{"compound": "the gas-phase reaction SnH3Et → SnH2 + C2H6", "method": "transition-state theory on CCSD(T)//PBE0-D3(BJ)", "remark": "not checked against measurements", "log10 of the high-pressure-limit rate constant in s⁻¹ at 200 °C": -10.2, "log10 of the high-pressure-limit rate constant in s⁻¹ at 300 °C": -6.0, "log10 of the high-pressure-limit rate constant in s⁻¹ at 400 °C": -3.0}
{"compound": "the gas-phase reaction TiCpEt3 → TiCpHEt2 + C2H4", "method": "transition-state theory on ωB97M-V//PBE0-D3(BJ)", "remark": "not checked against measurements", "log10 of the high-pressure-limit rate constant in s⁻¹ at 200 °C": -1.7, "log10 of the high-pressure-limit rate constant in s⁻¹ at 300 °C": 0.9, "log10 of the high-pressure-limit rate constant in s⁻¹ at 400 °C": 2.7}
{"compound": "the gas-phase reaction VO(OiPr)3 → V(O)H(OiPr)2 + Me2CO", "method": "transition-state theory on ωB97M(2)//PBE0-D3(BJ)", "remark": "not checked against measurements", "log10 of the high-pressure-limit rate constant in s⁻¹ at 200 °C": -7.8, "log10 of the high-pressure-limit rate constant in s⁻¹ at 300 °C": -3.9, "log10 of the high-pressure-limit rate constant in s⁻¹ at 400 °C": -1.1}
{"compound": "gas-phase reaction Ca(OEt)2 → CaH(OEt) + MeCHO", "method": "transition-state theory on ωB97M(2)//PBE0-D3(BJ)", "remark": "not checked against measurements; the saddle lies below the separated products", "log10 of the high-pressure-limit rate constant in s⁻¹ at 200 °C": -5.8, "log10 of the high-pressure-limit rate constant in s⁻¹ at 300 °C": -1.4, "log10 of the high-pressure-limit rate constant in s⁻¹ at 400 °C": 1.6}
{"compound": "gas-phase reaction Ti(tBu)(NMe2)3 → TiH(NMe2)3 + Me2C=CH2", "method": "transition-state theory on ωB97M-V//PBE0-D3(BJ)", "remark": "not checked against measurements", "log10 of the high-pressure-limit rate constant in s⁻¹ at 200 °C": -4.2, "log10 of the high-pressure-limit rate constant in s⁻¹ at 300 °C": -1.1, "log10 of the high-pressure-limit rate constant in s⁻¹ at 400 °C": 1.0}
{"compound": "gas-phase reaction W(NEt2)5 → WH(NEt2)4 + EtN=CHMe", "method": "transition-state theory on PBE0-D3(BJ)", "remark": "not checked against measurements", "log10 of the high-pressure-limit rate constant in s⁻¹ at 200 °C": -4.6, "log10 of the high-pressure-limit rate constant in s⁻¹ at 300 °C": -1.4, "log10 of the high-pressure-limit rate constant in s⁻¹ at 400 °C": 0.8}
{"compound": "gas-phase reaction SiH2Br2 → SiHBr + HBr", "method": "transition-state theory on CCSD(T)//ωB97M-V", "remark": "not checked against measurements", "log10 of the high-pressure-limit rate constant in s⁻¹ at 200 °C": -16.0, "log10 of the high-pressure-limit rate constant in s⁻¹ at 300 °C": -10.7, "log10 of the high-pressure-limit rate constant in s⁻¹ at 400 °C": -7.0}
{"compound": "gas-phase reaction Ba(OEt)2 → Ba(OH)(OEt) + C2H4", "method": "transition-state theory on ωB97M(2)//PBE0-D3(BJ)", "remark": "not checked against measurements", "log10 of the high-pressure-limit rate constant in s⁻¹ at 200 °C": -14.3, "log10 of the high-pressure-limit rate constant in s⁻¹ at 300 °C": -9.4, "log10 of the high-pressure-limit rate constant in s⁻¹ at 400 °C": -6.0}
{"compound": "gas-phase reaction TeH(NMe2) → Te + HNMe2", "method": "transition-state theory on ωB97M(2)//PBE0-D3(BJ)", "remark": "not checked against measurements; the products need a change of spin", "log10 of the high-pressure-limit rate constant in s⁻¹ at 200 °C": -2.3, "log10 of the high-pressure-limit rate constant in s⁻¹ at 300 °C": 0.4, "log10 of the high-pressure-limit rate constant in s⁻¹ at 400 °C": 2.3}
{"compound": "gas-phase reaction Zn(NMe2)2 → ZnH(NMe2) + MeN=CH2", "method": "transition-state theory on ωB97M-V//PBE0-D3(BJ)", "remark": "not checked against measurements", "log10 of the high-pressure-limit rate constant in s⁻¹ at 200 °C": -6.1, "log10 of the high-pressure-limit rate constant in s⁻¹ at 300 °C": -2.6, "log10 of the high-pressure-limit rate constant in s⁻¹ at 400 °C": -0.1}
{"compound": "gas-phase reaction Lu(OEt)3 → Lu(OH)(OEt)2 + C2H4", "method": "transition-state theory on CCSD(T)//PBE0-D3(BJ)", "remark": "not checked against measurements", "log10 of the high-pressure-limit rate constant in s⁻¹ at 200 °C": -17.7, "log10 of the high-pressure-limit rate constant in s⁻¹ at 300 °C": -12.3, "log10 of the high-pressure-limit rate constant in s⁻¹ at 400 °C": -8.4}
{"compound": "the gas-phase reaction SiH2(NHtBu)2 → Si(NHtBu)2 + H2", "method": "transition-state theory on CCSD(T)//PBE0-D3(BJ)", "remark": "not checked against measurements", "log10 of the high-pressure-limit rate constant in s⁻¹ at 200 °C": -19.5, "log10 of the high-pressure-limit rate constant in s⁻¹ at 300 °C": -13.7, "log10 of the high-pressure-limit rate constant in s⁻¹ at 400 °C": -9.7}
{"compound": "gas-phase reaction Mo(OiPr)6 → Mo(OH)(OiPr)5 + propene", "method": "transition-state theory on ωB97M-V//PBE0-D3(BJ)", "remark": "not checked against measurements", "log10 of the high-pressure-limit rate constant in s⁻¹ at 200 °C": -11.3, "log10 of the high-pressure-limit rate constant in s⁻¹ at 300 °C": -7.0, "log10 of the high-pressure-limit rate constant in s⁻¹ at 400 °C": -3.9}
{"compound": "the gas-phase reaction SnMe3(NHEt) → SnHMe3 + HN=CHMe", "method": "transition-state theory on ωB97M(2)//PBE0-D3(BJ)", "remark": "not checked against measurements", "log10 of the high-pressure-limit rate constant in s⁻¹ at 200 °C": -14.7, "log10 of the high-pressure-limit rate constant in s⁻¹ at 300 °C": -9.9, "log10 of the high-pressure-limit rate constant in s⁻¹ at 400 °C": -6.4}
{"compound": "gas-phase reaction Pb(OMe)4 → PbH(OMe)3 + HCHO", "method": "transition-state theory on CCSD(T)//PBE0-D3(BJ)", "remark": "not checked against measurements", "log10 of the high-pressure-limit rate constant in s⁻¹ at 200 °C": -8.4, "log10 of the high-pressure-limit rate constant in s⁻¹ at 300 °C": -4.6, "log10 of the high-pressure-limit rate constant in s⁻¹ at 400 °C": -1.9}
{"compound": "gas-phase reaction Hf(NMe2)3(OtBu) → Hf(NMe2)3(OH) + Me2C=CH2", "method": "transition-state theory on ωB97M(2)//PBE0-D3(BJ)", "remark": "not checked against measurements", "log10 of the high-pressure-limit rate constant in s⁻¹ at 200 °C": -15.3, "log10 of the high-pressure-limit rate constant in s⁻¹ at 300 °C": -10.3, "log10 of the high-pressure-limit rate constant in s⁻¹ at 400 °C": -6.7}
{"compound": "the gas-phase reaction BH2(NEt2) → BH2(NHEt) + C2H4", "method": "transition-state theory on ωB97M(2)//PBE0-D3(BJ)", "remark": "not checked against measurements", "log10 of the high-pressure-limit rate constant in s⁻¹ at 200 °C": -26.6, "log10 of the high-pressure-limit rate constant in s⁻¹ at 300 °C": -19.4, "log10 of the high-pressure-limit rate constant in s⁻¹ at 400 °C": -14.3}
{"compound": "the gas-phase reaction InMe2(tBu) → InHMe2 + Me2C=CH2", "method": "transition-state theory on ωB97M(2)//PBE0-D3(BJ)", "remark": "not checked against measurements", "log10 of the high-pressure-limit rate constant in s⁻¹ at 200 °C": -5.7, "log10 of the high-pressure-limit rate constant in s⁻¹ at 300 °C": -2.6, "log10 of the high-pressure-limit rate constant in s⁻¹ at 400 °C": -0.3}
{"compound": "gas-phase reaction TiCp(OiPr)3 → TiCp(OH)(OiPr)2 + propene", "method": "transition-state theory on ωB97M(2)//PBE0-D3(BJ)", "remark": "not checked against measurements", "log10 of the high-pressure-limit rate constant in s⁻¹ at 200 °C": -13.6, "log10 of the high-pressure-limit rate constant in s⁻¹ at 300 °C": -8.9, "log10 of the high-pressure-limit rate constant in s⁻¹ at 400 °C": -5.5}
{"compound": "gas-phase reaction BH2(iBu) → BH3 + Me2C=CH2", "method": "transition-state theory on PBE0-D3(BJ)//ωB97M-V", "remark": "not checked against measurements; the saddle lies below the separated products", "log10 of the high-pressure-limit rate constant in s⁻¹ at 200 °C": 2.4, "log10 of the high-pressure-limit rate constant in s⁻¹ at 300 °C": 4.9, "log10 of the high-pressure-limit rate constant in s⁻¹ at 400 °C": 6.7}
{"compound": "the gas-phase reaction GeCl3(OtBu) → GeCl3(OH) + Me2C=CH2", "method": "transition-state theory on r²SCAN-D4//PBE0-D3(BJ)", "remark": "not checked against measurements", "log10 of the high-pressure-limit rate constant in s⁻¹ at 200 °C": -5.3, "log10 of the high-pressure-limit rate constant in s⁻¹ at 300 °C": -1.9, "log10 of the high-pressure-limit rate constant in s⁻¹ at 400 °C": 0.5}
{"compound": "gas-phase reaction BiEt3 → BiHEt2 + C2H4", "method": "transition-state theory on ωB97M-V//PBE0-D3(BJ)", "remark": "not checked against measurements", "log10 of the high-pressure-limit rate constant in s⁻¹ at 200 °C": -12.8, "log10 of the high-pressure-limit rate constant in s⁻¹ at 300 °C": -8.2, "log10 of the high-pressure-limit rate constant in s⁻¹ at 400 °C": -4.9}
{"compound": "gas-phase reaction InH2(NEtMe) → InH + HNEtMe", "method": "transition-state theory on ωB97M(2)//PBE0-D3(BJ)", "remark": "not checked against measurements", "log10 of the high-pressure-limit rate constant in s⁻¹ at 200 °C": -8.8, "log10 of the high-pressure-limit rate constant in s⁻¹ at 300 °C": -4.9, "log10 of the high-pressure-limit rate constant in s⁻¹ at 400 °C": -2.2}
{"compound": "gas-phase reaction V(OEt)4 → V(OH)(OEt)3 + C2H4", "method": "transition-state theory on r²SCAN-D4//PBE0-D3(BJ)", "remark": "not checked against measurements", "log10 of the high-pressure-limit rate constant in s⁻¹ at 200 °C": -12.1, "log10 of the high-pressure-limit rate constant in s⁻¹ at 300 °C": -7.6, "log10 of the high-pressure-limit rate constant in s⁻¹ at 400 °C": -4.4}